Computed values

| Formula | Symmetry | Case | Theory | Remark | Result | lab value |
|---|---|---|---|---|---|---|
| 4H-SiC | - | pair made of As substituting for Si and Sc substituting for Si | DFT-r2SCAN | - | binding energy (positive if they attract) (As_Si(+1) + Sc_Si(0) → As_Si–Sc_Si(+1)) 0.11 eV; binding energy (positive if they attract) (As_Si(+1) + Sc_Si(-1) → As_Si–Sc_Si(0)) 0.38 eV | - |
| cubic ZnIn2S4 | Fd-3m | S vacancy | DFT-HSE06 | further charges may be stable | transition level above valence band (+2/0) 1.92 eV; transition level below conduction band (+2/0) 0.44 eV | - |
| Nb1 P2 S8 (101) surface | #118 | terminated by 2 S over S, S, S, P (out of PS) and S, from the bulk band edges | DFT-r2SCAN | - | electron affinity 4.41 eV | - |
| Hf1 O4 Zr1 | #7 | pair made of F substituting for O and Si substituting for Hf, ordered alloy phase | DFT-HSE06 | some electrons of F_O–Si_Hf(-5) may be the host's own; F_O–Si_Hf(-5) may not be converged; some electrons of Si_Hf(-2) may be the host's own | binding energy (positive if they attract) (Fermi level at the conduction band's bottom) 0.91 eV | - |
| wurtzite InSb (10-10) surface | - | terminated by InSb over InSb, from the bulk band edges | DFT-HSE06 | - | electron affinity 4.40 eV | InSb (phase not stated): electron affinity 4.59 eV (77 K) |
| SrCu2Ga | R-3m | (0001) surface, ending in half a plane of Sr over Cu | DFT-r2SCAN | - | surface energy 0.92 J/m2 | - |
| Bi2 F2 O9 Rb2 Se3 | #8 | antisite O on the F sublattice, under the most favorable growth conditions for the defect | r2SCAN with HSE06 band edges | further charges may be stable | formation energy with Fermi level in mid gap -0.06 eV | - |
| Al1 In1 O3 | #194 | Al-site vacancy | r2SCAN with HSE06 band edges | further charges may be stable | transition level above valence band (+2/0) 0.62 eV; transition level below conduction band (+2/0) 3.44 eV; transition level above valence band (-2/-3) 2.71 eV; transition level below conduction band (-2/-3) 1.35 eV | - |
| diamond-cubic Si | - | Ag_i diffusion, q = +1 | DFT-HSE06 | - | migration barrier (in all three dimensions) 0.41 eV | - |
| Ba1 O4 Y2 (100) surface | #62 | terminated by a half-occupied layer of Ba over O, from the bulk band edges | DFT-r2SCAN | - | ionization potential 3.35 eV | - |
| LaCuTeS | P21/c | Te vacancy | r2SCAN with HSE06 band edges | further charges may be stable | transition level above valence band (+2/0) 0.77 eV; transition level below conduction band (+2/0) 0.30 eV | - |
| β-BaZn2As2 (101) surface | - | terminated by a half-occupied layer of Ba over Zn | DFT-r2SCAN | - | surface energy 0.61 J/m2 | - |
| Cu2 S2 Se2 Si1 Zn1 | #5 | H interstitial | r2SCAN with HSE06 band edges | - | transition level above valence band (+1/-1) 0.89 eV; transition level below conduction band (+1/-1) 1.17 eV | - |
| CuAu-ordered InGaP2 | #115 | Mg substituting for Ga, under the most favorable growth conditions for the defect | r2SCAN with HSE06 band edges | - | formation energy with Fermi level at valence band top (charge 0) 1.04 eV; formation energy with Fermi level at valence band top (charge -1) 1.08 eV | - |
| As1 Cd2 P3 Si2 | #5 | Nb substituting for Si, under the most favorable growth conditions for the defect | r2SCAN with HSE06 band edges | - | formation energy with Fermi level at valence band top (charge +1) 1.46 eV; formation energy with Fermi level at valence band top (charge 0) 2.22 eV; formation energy with Fermi level at valence band top (charge -1) 3.78 eV; formation energy with Fermi level at valence band top (charge -2) 6.30 eV | - |
| Au2 O11 Se4 | #15 | Au-site vacancy, 4c site at fractional coordinates (0.25, 0.25, 0), chemical potentials from the compound's predicted decomposition products | r2SCAN with HSE06 band edges | further charges may be stable | formation energy with Fermi level at valence band top (charge +3) 2.29 eV; formation energy with Fermi level at valence band top (charge +2) 1.72 eV; formation energy with Fermi level at valence band top (charge +1) 2.34 eV; formation energy with Fermi level at valence band top (charge 0) 3.88 eV; formation energy with Fermi level at valence band top (charge -1) 5.25 eV; formation energy with Fermi level at valence band top (charge -2) 7.57 eV | - |